Simulation summary

With r2SCAN meta-GGA, we obtain for La3O4Br (R-3m) a net magnetic moment μ of 0.00 Bohr magnetons per atom.
Calculations on Sn<sub>2</sub>Ac (Cmcm) with DFT (PBE) yield a net magnetic moment μ of 0.00 Bohr magnetons per atom.
Calculations on Al<sub>6</sub>TcTi (P4/mmm) with r2SCAN meta-GGA (remark: the magnetic order is undecided) yield a net magnetic moment μ of 0.00 Bohr magnetons per atom.
Calculations on Cs<sub>2</sub>GeBr<sub>2</sub>F<sub>4</sub> (I4/mmm) with r2SCAN+rVV10 yield a net magnetic moment μ of 0.00 Bohr magnetons per atom.
Calculations on CdBi<sub>2</sub>S<sub>4</sub> (Fd-3m) with DFT (PBEsol) yield a net magnetic moment μ of 0.00 Bohr magnetons per atom.
Calculations on In<sub>2</sub>Cd<sub>7</sub>Te<sub>10</sub> (C2) with HSE06+D3 yield a net magnetic moment μ of 0.00 Bohr magnetons per atom.
Calculations on LiHf2TiN4 (I-4m2) with r2SCAN meta-GGA yield a net magnetic moment μ of 0.00 Bohr magnetons per atom.
With r2SCAN meta-GGA, we obtain for Cs<sub>3</sub>VO<sub>8</sub>C (Cm) a net magnetic moment μ of 0.00 Bohr magnetons per atom.